Calculated properties

With a mean-field microkinetic model on optB88-vdW//rev-vdW-DF2 (worse than guessing on published processes), we obtain for thermal ALD of PtSi on Si-terminated PtSi(011) (axes b < a < c) from PtF6, then SiH3CH3 (doses: 10 Pa for 2 s then 100 Pa for 10 s, with 5 s purges) (remark: this model missed its lab check; some by-products' volatility is assumed; saturation is unsure, as dense layers rebuild the surface; self-limited growth; the amount may depend on the film's assumed reach) a net per-cycle Pt growth at 300 °C of 3.1 atoms/nm², a net per-cycle Si growth at 300 °C of 2.6 atoms/nm², a net per-cycle Pt growth at 400 °C of 8.1 atoms/nm² and a net per-cycle Si growth at 400 °C of 8.1 atoms/nm².